Computed values

At the AMSET without the carriers' screening of phonons (r2SCAN's bands fitted to HSE06's, with spin-orbit coupling) level, trigonal ZnHfN<sub>2</sub> (space group P3m1) shows a μ<sub>n</sub> at 600 K from AMSET of 9 cm²/(V s), a (S²σ)_max (n-type, T = 600 K, AMSET) of 25.3 μW/(cm K²), an AMSET-predicted Seebeck coefficient α at 600 K for 10¹⁹ cm⁻³ electron doping of -533 uV/K, a peak n-type ZT at 600 K with an assumed lattice thermal conductivity of 0.99, a μ<sub>e</sub> (AMSET, 600 K, second-best axis) of 12 cm²/(V s) and an electron POP scattering rate at 600 K (undoped crystal) of 189.6 per ps.